Computed values

compound; case; method; remark; peak restoring force F_max on the ejecting fragment [eV/Å]; rise of the departing fragment at the greatest force [Å]
amorphous InGaZnO4 bearing OH, in a rearranged configuration; recoil ejection of Zn from the surface, kick along the outward normal to the Zn atom, which has 4 Zn-O bonds to the surface and lies 1.66 Å below the highest atom, 1.16 nm² cell at 0 K, one trajectory after a recoil of 14.99 eV, the departing fragment being the kicked atoms with any ligands that hung on them, less any that have broken away; r2SCAN molecular dynamics; a learned potential made the glass; 4.58; 2.58
aminated monoclinic HfO2(001), with 3.8 bridging NH2 and 3.8 bridging OH per nm², then modified (added HCl: 1.9 per nm²); recoil ejection of HfCl from the surface, kick along the outward normal to the group HfCl as a whole with ligands that it shared with its neighbours, which has 6 Hf-O and 1 Cl-Hf bonds to the surface and whose Hf lies 3.18 Å below the highest atom, 1.06 nm² cell at 0 K, one trajectory after a recoil of 25.11 eV, the departing fragment being the kicked atoms with any ligands that hung on them, less any that have broken away; r2SCAN molecular dynamics; may be off, as the trajectory didn't conserve energy well; 7.56; 0.62